According to r2SCAN, Nb2Fe2GeSi (Pmc21) has a computed energy band gap of 0.0 eV.
According to an optimally tuned hybrid with spin-orbit coupling, Li3Ag2AuGa4Al2O12 (C2/m) has a computed energy band gap of 3.1 eV.